Computed values

SiO₂ (amorphous, dried, strained exposed Si, 1.4 free OH/nm²), reaction [C4H9S]* + Ru(EtCp)2 → EtCp* + [C4H9S]Ru(EtCp) (Ru(EtCp)2 = bis(ethylcyclopentadienyl)ruthenium) at a full inhibitor layer of butanethiol (bound by BuSH → C4H9S* + H*; 0.7 per nm²), 1.45 nm² periodic slab model
functional: ωB97M-V//r²SCAN+rVV10
remark: not checked against measurements; from a constrained structure, not a true saddle; one patch of a glass that a learned potential made; the slab has a lower form
transition-state energy (relative to the separated reactants): 2.39 eV
activation barrier (from the adsorbed state): 3.46 eV